Calculated properties

the reaction RuH(PF2)2(PF3)2* → RuH(PF2)(PF3)2* + PF2* on Ru(0001) by rev-vdW-DF2 (remark: this method missed its lab check; a bond is so stretched that an adsorbate may be little more than its pieces; the saddle has no imaginary mode on a rigid slab; the path may not begin at the reactant's pose) → activation barrier from the adsorbed reactant 0.15 eV
MoOI(ads) → MoO(ads) + I(ads) on the Mo(321) surface by r2SCAN+rVV10//rev-vdW-DF2 (remark: the same calculation in rev-vdW-DF2 missed its lab check; an earlier saddle may be higher) → activation barrier from the adsorbed reactant 0.14 eV